{"compound": "Li2AuCd", "space_group": "Fm-3m", "system": "point defect Ga_Cd, site fraction 1/8", "method": "GGA-PBEsol", "substitution energy [eV]": 0.04}
{"compound": "B3N2P", "space_group": "Cm", "method": "GGA-PBE", "volume [Å³/atom]": 10.2}
{"compound": "Ti4CoIrNi2Si4", "space_group": "Pm", "method": "GGA-PBEsol", "remark": "doubtful: it includes the strain energy of another functional's geometry", "energy of mixing from Ti2IrNiSi2 and Ti2CoNiSi2 in the P21/m structure [meV/atom]": 2.283}
{"compound": "Hf2Ti3N5", "space_group": "I4/mmm", "system": "neutral N vacancy (next to 1 Hf and 5 Ti), 50-atom cell", "method": "GGA-PBEsol", "density of states within about 0.4 eV of the Fermi level [states/eV per atom]": 0.378}